Calculated properties

Formula & Space group & Method & Calculated band gap [eV] \\
\hline
cesium hexachloroosmate & I4/mmm, no. 139 & HSE06 & 1.6 \\
CsKNa2Li12Si4O16 & I4/m & HSE06 & 6.7 \\
In$_{8}$Ag & I4/mmm, no. 139 & r2SCAN & 0.0 \\
Na2BeGe2O6 & Fdd2 & HSE06 & 5.4 \\